First-principles data

Crystal; Space group; Case; Theory; Remark; Result
baddeleyite-type hafnia; -; complex formed by a substitutional calcium impurity at the hafnium site and a substitutional nitrogen impurity at the oxygen site, charge +1, at a 3-fold site of O, C1 symmetry, atom: the defect's N, with 1 O, 2 Hf and 1 Ca as neighbours; r²SCAN; -; "maximum eigenvalue of the atom's 3×3 on-site Hessian block (all other atoms frozen) 54.9 eV/Å²; intermediate principal value of the onsite force-constant tensor Φ_ii (all other atoms clamped) 8.39 eV/Å²; on-site force constant along the softest direction (all other atoms fixed) 4.37 eV/Å²"
c-silicon; -; complex formed by a substitutional germanium atom and a substitutional nitrogen atom, charge 0, C3v symmetry, atom: the defect's N, with 3 Si as neighbours; r²SCAN; -; "maximum eigenvalue of the atom's 3×3 on-site Hessian block (all other atoms frozen) 18.3 eV/Å²; intermediate principal value of the onsite force-constant tensor Φ_ii (all other atoms clamped) 17.9 eV/Å²; on-site force constant along the softest direction (all other atoms fixed) 5.00 eV/Å²"
alpha-aluminum oxide; -; complex formed by a substitutional lanthanum impurity at the aluminum site and an oxygen self-interstitial, charge +1, C1 symmetry, atom: the defect's O, with 1 O, 1 Al and 1 La as neighbours; r²SCAN; -; "maximum eigenvalue of the atom's 3×3 on-site Hessian block (all other atoms frozen) 41.5 eV/Å²; intermediate principal value of the onsite force-constant tensor Φ_ii (all other atoms clamped) 20.9 eV/Å²; on-site force constant along the softest direction (all other atoms fixed) 7.39 eV/Å²"
monoclinic zirconium dioxide; -; complex formed by a substitutional silicon impurity at the zirconium site and an oxygen self-interstitial, charge 0, at a 3-fold site of O, C1 symmetry, atom: the defect's Si, with 5 O as neighbours; r²SCAN; the structure may be metastable in r2SCAN; "maximum eigenvalue of the atom's 3×3 on-site Hessian block (all other atoms frozen) 34.2 eV/Å²; intermediate principal value of the onsite force-constant tensor Φ_ii (all other atoms clamped) 31.1 eV/Å²; on-site force constant along the softest direction (all other atoms fixed) 22.0 eV/Å²"
4H-SiC; P63mc; Sc on Si's site next to interstitial H, 4H polytype, charge 0, Cs symmetry, atom: the defect's H, with 1 C as neighbours; r²SCAN; -; "maximum eigenvalue of the atom's 3×3 on-site Hessian block (all other atoms frozen) 33.9 eV/Å²; intermediate principal value of the onsite force-constant tensor Φ_ii (all other atoms clamped) 3.65 eV/Å²; on-site force constant along the softest direction (all other atoms fixed) 3.28 eV/Å²; decrease in harmonic zero-point energy on replacing hydrogen with deuterium 88 meV"
alpha-quartz silicon dioxide; -; complex formed by a substitutional carbon impurity at the oxygen site and a substitutional tin impurity at the silicon site, charge -1, C1 symmetry, atom: the defect's C, with 1 Si and 1 Sn as neighbours; r²SCAN; -; "maximum eigenvalue of the atom's 3×3 on-site Hessian block (all other atoms frozen) 32.5 eV/Å²; intermediate principal value of the onsite force-constant tensor Φ_ii (all other atoms clamped) 13.3 eV/Å²; on-site force constant along the softest direction (all other atoms fixed) 3.26 eV/Å²"
β-Si3N4; P63/m; O on N's site next to interstitial O, charge 0, Cs symmetry, atom: the defect's O with the longer distance to its nearest Si, with 2 Si as neighbours; r²SCAN; -; "maximum eigenvalue of the atom's 3×3 on-site Hessian block (all other atoms frozen) 44.1 eV/Å²; intermediate principal value of the onsite force-constant tensor Φ_ii (all other atoms clamped) 16.0 eV/Å²; on-site force constant along the softest direction (all other atoms fixed) 7.71 eV/Å²"
wurtzite GaN; P63mc; Ge on Ga's site next to interstitial H, charge 0, Cs symmetry, atom: the defect's H, with 1 Ge and 2 Ga as neighbours; r²SCAN; -; "maximum eigenvalue of the atom's 3×3 on-site Hessian block (all other atoms frozen) 10.7 eV/Å²; intermediate principal value of the onsite force-constant tensor Φ_ii (all other atoms clamped) 6.85 eV/Å²; on-site force constant along the softest direction (all other atoms fixed) 5.71 eV/Å²; decrease in harmonic zero-point energy on replacing hydrogen with deuterium 77 meV"
beta-gallium(III) oxide; C2/m, No. 12; complex formed by a substitutional carbon impurity at the oxygen site and a substitutional titanium impurity at the gallium site, charge +1, at a 3-fold site of O and a 6-fold site of Ga, Cs symmetry, atom: the defect's C, with 1 O, 2 Ga and 1 Ti as neighbours; r²SCAN; -; "maximum eigenvalue of the atom's 3×3 on-site Hessian block (all other atoms frozen) 24.2 eV/Å²; intermediate principal value of the onsite force-constant tensor Φ_ii (all other atoms clamped) 22.0 eV/Å²; on-site force constant along the softest direction (all other atoms fixed) 17.7 eV/Å²"
ordered Hf₀.₅Zr₀.₅O₂; Pc, No. 7; complex formed by a substitutional scandium impurity at the hafnium site and hydrogen in an interstitial position, polar orthorhombic phase, Hf and Zr in alternate (001) planes, charge 0, C1 symmetry, atom: the defect's H, with 1 O, 1 Sc and 1 Zr as neighbours; r²SCAN; -; "maximum eigenvalue of the atom's 3×3 on-site Hessian block (all other atoms frozen) 45.8 eV/Å²; intermediate principal value of the onsite force-constant tensor Φ_ii (all other atoms clamped) 2.75 eV/Å²; on-site force constant along the softest direction (all other atoms fixed) 2.09 eV/Å²; decrease in harmonic zero-point energy on replacing hydrogen with deuterium 91 meV"